DFT results

Within r²SCAN, InAs (F-43m) (in uniaxial strain normal to (111), lateral lattice held) is found to have a distance between the In-As neighbours that the load stretches most (at 15% tensile strain) of 3.017 Å and a distance between the In-As neighbours that the load stretches most (at 18% tensile strain) of 3.149 Å.